When Sr2TlInBr6 in R3 is calculated with r2SCAN, the energy of formation is -1.9 eV per atom.

We ran HSE06 on TiRhAg in C2/c and found that its energy of formation is -0.4 eV per atom.

When ordered Sn0.75Si0.25S2 in P-4 is calculated with r2SCAN, the energy of formation is -0.5 eV per atom.

We ran r2SCAN on MgLaNi2Si2 in P-3m1 and found that its energy of formation is -0.6 eV per atom.

When MgCu2S2 in P-3m1 is calculated with PBEsol+D3, the energy of formation is -0.7 eV per atom.

We ran MACE-MPA-0 (machine-learned potential) on TiRu3RhAl3 in Amm2 and found that its energy of formation is -0.8 eV per atom.

When Cd6SeSTe4 in C2 is calculated with r2SCAN, the energy of formation is -0.5 eV per atom.

We ran r2SCAN+D3(BJ)-ATM on La3Lu3Bi2O6 in Cm and found that its energy of formation is -3.0 eV per atom.

We ran HSE06 on InAlB2SbP3 in Pmm2 and found that its energy of formation is 0.0 eV per atom.

We ran r2SCAN on Be2AgGaSe4 in I-42m and found that its energy of formation is -0.7 eV per atom.

When ordered Hf0.25Zr0.75Pd2 in Immm is calculated with PET-MAD-S 1.6 (machine-learned potential), the energy of formation is -0.8 eV per atom.

When Mg2Sn4S5Se in Pmm2 is calculated with vdW-DF, the energy of formation is -0.9 eV per atom.

When Sr3Bi2O4Te2 in R-3m is calculated with PBEsol (remark: doubtful: it includes the strain energy of another functional's geometry), the energy of formation is -1.7 eV per atom.

When TiAg2Zn in I4/mmm is calculated with PET-OMAD-S (machine-learned potential), the energy of formation is 0.0 eV per atom.

When CuInAu2Sn2 in R3m is calculated with mBEEF (remark: doubtful: it includes the strain energy of another functional's geometry), the energy of formation is -0.2 eV per atom.

We ran PET-OMAD-S (machine-learned potential) on CaRh3GaGe in P-6m2 and found that its energy of formation is -0.7 eV per atom.

When gallium monoselenide (GaSe) in C2/m is calculated with HSE06+D3(BJ), the energy of formation is -0.7 eV per atom. In the lab, GaSe (phase not stated) shows a formation enthalpy of -35 kcal/mol (298 K, combustion calorimetry).

When MgRhGa in P-62m is calculated with PET-MAD-S 1.6 (machine-learned potential), the energy of formation is -0.5 eV per atom.

When HfV5Sn2 in P-4m2 is calculated with HSE06 (remark: doubtful: it includes the strain energy of another functional's geometry), the energy of formation is -0.1 eV per atom.

When LaCuTe in P4/nmm is calculated with WC (remark: doubtful: it includes the strain energy of another functional's geometry), the energy of formation is -0.6 eV per atom.

We ran OFR2 on Pt7Al in Fm-3m and found that its energy of formation is -0.3 eV per atom.

When antiperovskite Mg3NBi is calculated with PET-OMat-S+D3(BJ) (machine-learned potential), the energy of formation is -0.6 eV per atom.

We ran PET-OMAD-S (machine-learned potential) on Y2RhGe in Amm2 and found that its energy of formation is -0.9 eV per atom.

We ran HSE06 on ordered EuS0.25Te0.75 in C2/m and found that its energy of formation is -2.0 eV per atom.